Simulation summary

r2SCAN gives CaLa2Cu3 [P4/mmm] a shear modulus of 21.4 GPa, a Young's modulus of 56.0 GPa, a Poisson ratio of 0.31, a density of 5.96 g/cm³, a hydrostatic bulk modulus of 48.3 GPa and a universal anisotropy index of 0.07.

r2SCAN+rVV10 predicts that AgGa5Te8 [P-42m] has a shear modulus of 18.3 GPa, a Young's modulus of 46.9 GPa, a Poisson ratio of 0.28, a density of 5.71 g/cm³, a hydrostatic bulk modulus of 35.3 GPa and a universal anisotropy index of 0.85.